First-principles data

r²SCAN+rVV10//rev-vdW-DF2 predicts that an adlayer of atomic Zr on Si-terminated ZrSi2(021) (axes c < a < b) (0.92 nm² cell) (remark: not checked against measurements; lies above a mixture of thinner and denser layers in rev-vdW-DF2; may be too high, as it was run without spin) has an average formation energy per adsorbate at a coverage of 3.3 nm⁻², relative to bulk Zr of -0.20 eV, an average formation energy per adsorbate at a coverage of 5.5 nm⁻², relative to bulk Zr of -0.12 eV, an average formation energy per adsorbate at a coverage of 6.6 nm⁻², relative to bulk Zr of -0.16 eV, an average formation energy per adsorbate at a coverage of 8.7 nm⁻², relative to bulk Zr of -0.24 eV and an average formation energy per adsorbate at a coverage of 10.9 nm⁻², relative to bulk Zr of -0.17 eV.

r²SCAN+rVV10//rev-vdW-DF2 predicts that C5H4Et adsorbed on Ir(111) (1.03 nm² surface supercell) (remark: not checked against measurements; a forced packing, past saturation) has an average formation energy per adsorbate at a coverage of 3.9 nm⁻², relative to gas-phase CH4 and H2 of 6.57 eV.

rev-vdW-DF2 predicts that an adsorbed layer of CHC on Si-terminated C54-TiSi2(111) (1.36 nm² surface supercell) (remark: not checked against measurements; the surface itself rearranges; a forced packing, past saturation) has an average formation energy per adsorbate at a coverage of 12.5 nm⁻², relative to gas-phase CH4 and H2 of 3.76 eV.

r²SCAN+rVV10//rev-vdW-DF2 gives surface-bound CHC on the (0001) facet of ruthenium (1.02 nm² surface supercell) (remark: at best metastable in rev-vdW-DF2; a forced packing, past saturation) an average formation energy per adsorbate at a coverage of 10.8 nm⁻², relative to gas-phase CH4 and H2 of 3.73 eV.

rev-vdW-DF2 gives the OH adlayer on the Mo/Si-terminated (110) surface of tetragonal MoSi2 (1.25 nm² surface supercell) (remark: not checked against measurements; at best metastable in rev-vdW-DF2; lies above a mixture of thinner and denser layers in rev-vdW-DF2) an average formation energy per adsorbate at a coverage of 12.0 nm⁻², relative to gas-phase H2O and H2 of -0.66 eV.

optB88-vdW//rev-vdW-DF2 predicts that an adlayer of acac on Al-terminated RuAl(100) (1.07 nm² cell, acac: acetylacetonate) (remark: not checked against measurements; lies above a mixture of thinner and denser layers in rev-vdW-DF2) has a mean formation energy per adsorbate at 1.9 per nm², referenced to CH4(g), H2O(g) and H2(g) of 2.51 eV.

optB88-vdW//rev-vdW-DF2 predicts that SiH3/IrSi(011), Si-terminated (axes b < a < c) (1.57 nm² surface supercell) (remark: not checked against measurements; at best metastable in rev-vdW-DF2; lies above a mixture of thinner and denser layers in rev-vdW-DF2) has an average formation energy per adsorbate at a coverage of 8.3 nm⁻², relative to gas-phase SiH4 and H2 of -0.66 eV.

RPBE//rev-vdW-DF2 predicts that an adlayer of SiH on Ni/Si-terminated NiSi(111) (1.16 nm² cell) (remark: not checked against measurements; lies above a mixture of thinner and denser layers in rev-vdW-DF2) has an average formation energy per adsorbate at a coverage of 3.5 nm⁻², relative to gas-phase SiH4 and H2 of -0.43 eV and an average formation energy per adsorbate at a coverage of 5.2 nm⁻², relative to gas-phase SiH4 and H2 of -0.28 eV.

rev-vdW-DF2 gives an adsorbed layer of oxygen atoms on ScSi(010) (Sc/Si-terminated, unit cell with c < a < b) (1.16 nm² surface supercell) (remark: not checked against measurements; lies above a mixture of thinner and denser layers in rev-vdW-DF2; the program warned about an electronic state) an E_f per adsorbate at 5.2 nm⁻² (average, referenced to O2(g)) of -4.14 eV and an E_f per adsorbate at 6.9 nm⁻² (average, referenced to O2(g)) of -4.19 eV.

r²SCAN+rVV10//rev-vdW-DF2 predicts that adsorbed CH on the Co/Si-terminated (110) surface of CoSi2 (1.21 nm² surface supercell) (remark: not checked against measurements; the surface itself rearranges) has an average formation energy per adsorbate at a coverage of 9.9 nm⁻², relative to gas-phase CH4 and H2 of 1.38 eV and an average formation energy per adsorbate at a coverage of 12.4 nm⁻², relative to gas-phase CH4 and H2 of 1.76 eV.

RPBE//rev-vdW-DF2 predicts that adsorbed layer of Al atoms on Mo(111) (1.2 nm² surface supercell) (remark: not checked against measurements) has an average formation energy per adsorbate at a coverage of 0.8 nm⁻², relative to bulk Al of -1.27 eV, an average formation energy per adsorbate at a coverage of 5.8 nm⁻², relative to bulk Al of -1.22 eV, an average formation energy per adsorbate at a coverage of 6.7 nm⁻², relative to bulk Al of -1.20 eV, an average formation energy per adsorbate at a coverage of 8.3 nm⁻², relative to bulk Al of -1.11 eV, an average formation energy per adsorbate at a coverage of 11.6 nm⁻², relative to bulk Al of -0.94 eV and an average formation energy per adsorbate at a coverage of 14.1 nm⁻², relative to bulk Al of -0.86 eV.

RPBE//rev-vdW-DF2 gives surface-bound Al(CH3) on the (111) facet of rhodium (1.01 nm² surface supercell) (remark: not checked against measurements) an average formation energy per adsorbate with respect to solid Al, CH4 gas and H2 gas, 9.9 adsorbates/nm² of -0.43 eV and an average formation energy per adsorbate with respect to solid Al, CH4 gas and H2 gas, 11.9 adsorbates/nm² of 0.19 eV.

rev-vdW-DF2 gives an adlayer of RuCp on Ru/Si-terminated CsCl-type RuSi(110) (1.7 nm² cell) (remark: not checked against measurements) an average formation energy per adsorbate with respect to solid Ru, CH4 gas and H2 gas, 0.6 adsorbates/nm² of 5.35 eV, an average formation energy per adsorbate with respect to solid Ru, CH4 gas and H2 gas, 1.2 adsorbates/nm² of 5.37 eV, an average formation energy per adsorbate with respect to solid Ru, CH4 gas and H2 gas, 1.8 adsorbates/nm² of 5.39 eV, an average formation energy per adsorbate with respect to solid Ru, CH4 gas and H2 gas, 2.4 adsorbates/nm² of 5.44 eV, an average formation energy per adsorbate with respect to solid Ru, CH4 gas and H2 gas, 2.9 adsorbates/nm² of 5.52 eV and an average formation energy per adsorbate with respect to solid Ru, CH4 gas and H2 gas, 3.5 adsorbates/nm² of 5.62 eV.

r²SCAN+rVV10//rev-vdW-DF2 predicts that P adlayer on the Al-terminated θ-CuAl2(001) surface (1.46 nm² surface supercell) (remark: not checked against measurements; the surface itself rearranges; may be far too high, as forms that rebuild the surface were set aside) has an average formation energy per adsorbate at a coverage of 10.9 nm⁻², relative to gas-phase PH3 and H2 of -0.64 eV and an average formation energy per adsorbate at a coverage of 13.7 nm⁻², relative to gas-phase PH3 and H2 of -0.38 eV.

RPBE//rev-vdW-DF2 predicts that atomic Si adsorbed on Si-terminated NiSi2(111) (1.15 nm² surface supercell) (remark: not checked against measurements; at best metastable in rev-vdW-DF2) has an average formation energy per adsorbate at a coverage of 16.5 nm⁻², relative to gas-phase SiH4 and H2 of 0.31 eV.

rev-vdW-DF2 predicts that atomic O adsorbed on Al-terminated γ-TiAl(110) (1.37 nm² surface supercell) (remark: not checked against measurements; the surface itself rearranges; may be far too high, as forms that rebuild the surface were set aside) has an E_f per adsorbate at 19.0 nm⁻² (average, referenced to O2(g)) of -4.66 eV.

rev-vdW-DF2 predicts that an adlayer of CN on Al/Ir-terminated IrAl(110) (1.02 nm² cell) (remark: not checked against measurements) has a mean formation energy per adsorbate at 1.0 per nm², referenced to CH4(g), NH3(g) and H2(g) of 2.17 eV, a mean formation energy per adsorbate at 2.0 per nm², referenced to CH4(g), NH3(g) and H2(g) of 2.14 eV, a mean formation energy per adsorbate at 2.9 per nm², referenced to CH4(g), NH3(g) and H2(g) of 2.11 eV, a mean formation energy per adsorbate at 3.9 per nm², referenced to CH4(g), NH3(g) and H2(g) of 2.11 eV, a mean formation energy per adsorbate at 5.9 per nm², referenced to CH4(g), NH3(g) and H2(g) of 2.19 eV and a mean formation energy per adsorbate at 6.8 per nm², referenced to CH4(g), NH3(g) and H2(g) of 2.27 eV.